Calculated properties

We ran DFT (PBEsol) on Y2SrBaO5 [P-1] ((001) in-plane biaxial strain of +0.75%) and found that its calculated smallest direct gap is 3.234 eV.